Computed values

Within r2SCAN+D3(BJ), a neutral Al vacancy (site 2 of 2) in BeAl2Te4 in I-4 (35-atom cell, from the pure elements) is found to have a ΔEf of 2.83 eV.